Simulation summary

As₃In₅Sb₂ in I4̄m2, -1.6% biaxial strain in the (001) plane by DFT (PBEsol) → strain energy per atom 3.386 meV per atom, ⟨σ_∥⟩ (tension positive) -1.115 GPa